Simulation summary

* ordered Mg$_{0.25}$Zn$_{0.75}$O [Cm]: r²SCAN+D3(BJ) (remark: doubtful: it includes the strain energy of another functional's geometry) ΔE$_f$ -2.00 eV atom⁻¹
* RbFePBr [Cc]: r2SCAN (remark: doubtful: it includes the strain energy of another functional's geometry) ΔE$_f$ -0.48 eV atom⁻¹
* ZnB4Sn [Pmmm]: optB88-vdW calculated band gap 0.00 eV
* Fe$_3$CoPt$_4$ [C2/m]: EAM (force field) Hill shear modulus 59.39 GPa, Young's modulus E in the Hill approximation 163.4 GPa, ν$_{VRH}$ 0.376, longitudinal wave speed c$_L$ in a polycrystal 4.278 km/s, polycrystalline shear wave velocity 1.910 km/s, Debye temperature from elastic constants 274.0 K
* AlB$_3$P$_4$ [C2/m]: r2SCAN D(E) averaged from about 0.4 eV below to about 0.4 eV above E$_F$ 0.127 states/eV per atom
* NaLaTi$_2$O$_6$ [I$\bar{4}$2m]: RPBE (remark: doubtful) m$_h$* (harmonic average over directions) 2.002 m_e
* Ce$_2$CdSnO$_6$ [R3]: PBEsol (remark: without LO-TO splitting) highest phonon wavenumber at q = 0 (without LO–TO splitting) 613 cm⁻¹
* ordered K$_{0.5}$Na$_{0.5}$I [R$\bar{3}$m], +1.5% biaxial strain in the (0001) plane: RPBE volume per atom 44.9 Å^3/atom